{"formula": "As1 Ga1 In3 P3", "sg": "Cm, monoclinic", "xc": "DFT-r2SCAN", "cell volume per atom [Å3/atom]": 24.9}
{"formula": "Ca1 Cl1 N1 Sr1", "sg": "R3m, rhombohedral", "xc": "DFT-r2SCAN", "formation energy per atom [eV per atom]": -1.74}
{"formula": "Mg4 O5 Zn1", "sg": "Immm, orthorhombic", "case": "-1% biaxial strain in the (010) plane", "xc": "DD-PBE0", "computed E_g (direct) [eV]": 6.662}
{"formula": "Ge1 Pb1 Te4", "sg": "I422, tetragonal", "case": "+1% biaxial strain in the (001) plane", "xc": "DFT-HSE06", "D(E) averaged from about 0.2 eV below to about 0.2 eV above E_F [states/eV per atom]": 0.078, "strain energy E_s [meV per atom]": 1.735, "direction-averaged in-plane stress σ_ip (positive for tension) [GPa]": 0.901}